Calculated properties

saddle point on the gas-phase ligand-exchange path from MoBr4 + SiH3N(CH3)2 to Mo(N(CH3)2)Br3 + SiH3Br, along the triplet reaction path by ωB97X-D3(BJ) => length of the Mo-Br bond being cleaved 2.68 Å, Mayer bond order for the Mo-Br bond being cleaved 0.51, length of the Si-N bond being cleaved 2.30 Å, Mayer bond order for the Si-N bond being cleaved 0.32, forming Mo–N bond length 1.99 Å, Mayer bond order of the incipient Mo···N bond 0.81
reactant complex of the gas-phase reaction MoO2Br2 + Si(OH)3(Si(OH)3) → MoO2(Si(OH)3)Br + SiBr(OH)3, singlet; second reactant: a molecular model of an oxygen vacancy, which is an Si-Si bond; surface modeled: silica by ωB97X-D3(BJ) => interatomic distance R(Mo-Br) for the bond cleaved during the reaction 2.53 Å, MBO of the Mo–Br bond that breaks in the reaction 0.80, internuclear distance R(Si-Si) of the bond that undergoes scission 2.32 Å, Mayer bond order of the Si-Si bond cleaved in the reaction 0.89, Mo–Si separation for the bond created by the reaction 3.59 Å, Mayer bond order for the molybdenum–silicon bond established in the course of the reaction 0.00
gas-phase protolysis Mo(CH2CHCH2)Cp(CO)2 + HBr → MoCpBr(CO)2 + CH3CHCH2 by ωB97X-D3(BJ) => length of the newly formed Mo–Br bond in the first product 2.45 Å, Mayer bond order of the new Mo-Br bond in the first product 1.01, partial atomic charge (Hirshfeld) on Mo in product 1 0.38 e, H-C bond length in the second product (bond formed by the reaction) 1.10 Å, Mayer bond order of the second product's new hydrogen–carbon bond 0.96